## orthorhombic V$_{2}$Rh$_{3}$ (Immm, orthorhombic)
PET-MAD-S 1.6 (machine-learned potential) results
minimum optical phonon frequency ω$_{min}$ at the Γ point (imaginary modes negative): 76.72 1/cm

## monoclinic Hf$_{2}$SSe$_{3}$ (P2/m, monoclinic)
rVV10 results
minimum optical phonon frequency ω$_{min}$ at the Γ point (imaginary modes negative): 36.67 1/cm

## AlB2PAs2 (Imm2)
PET-OMat-S+D3(BJ) (machine-learned potential) results
minimum optical phonon frequency ω$_{min}$ at the Γ point (imaginary modes negative): 161.8 1/cm

## half-Heusler ZrPdGe
PBEsol results
minimum optical phonon frequency ω$_{min}$ at the Γ point (imaginary modes negative): 188.0 1/cm